{"formula": "SnCN2", "sg": "R-3m", "case": "(02-21) surface", "xc": "r2SCAN+rVV10", "remark": "perhaps lowered by a distortion", "surface energy γ [J/m^2]": 0.3}
{"formula": "Ir4NaO24Sr7Ta4", "sg": "P1", "case": "(0 0 1) slab", "xc": "DFT (r2SCAN)", "surface energy γ [J/m^2]": 1.4}
{"formula": "Lu15MgO40SbTi7", "sg": "P1", "case": "compare: mixture", "xc": "PBEsol against the same mixture relaxed again", "ΔE vs. competing-phase mixture (PBEsol) [meV atom⁻¹]": 69}
{"formula": "AsIrZr", "sg": "P6_3mc", "xc": "DFT (r2SCAN)", "average volume per atom [A^3/atom]": 19}